DFT results

Within SevenNet-0+D3(BJ) (machine-learned potential), oxammite (C<sub>2</sub>H<sub>10</sub>N<sub>2</sub>O<sub>5</sub>) (+0.8% isotropic strain within the (100) plane) is found to have a strain energy per atom of 0.194 meV atom⁻¹ and an average of the two in-plane principal stresses (tension taken as positive) of 0.469 GPa.

Within MS-B86bl, SnCa<sub>2</sub>O<sub>4</sub> (space group Pbam, orthorhombic) ((010) in-plane biaxial strain of +3%, no out-of-plane cell relaxation) is found to have a strain energy per atom of 17.73 meV atom⁻¹ and an average of the two in-plane principal stresses (tension taken as positive) of 7.065 GPa.

GaAlPd<sub>2</sub>Mg<sub>6</sub> (space group Pmm2, orthorhombic) (uniaxially strained by +1% along [010], zero transverse strain) was studied in SevenNet-0 (machine-learned potential) (remark: doubtful: it relaxed to a cell whose proportions differ from the given one's by over 8%), where its strain energy per atom equals 0.393 meV atom⁻¹ and its longitudinal stress in uniaxial tension (+) or compression (−) equals 0.600 GPa.

AlMo<sub>3</sub>Nb<sub>3</sub>Ta (space group R3, rhombohedral) (+0.75% isotropic strain within the (11-20) plane) was studied in MACE-MPA-0 (machine-learned potential), where its strain energy per atom equals 1.416 meV atom⁻¹ and its average of the two in-plane principal stresses (tension taken as positive) equals 1.754 GPa.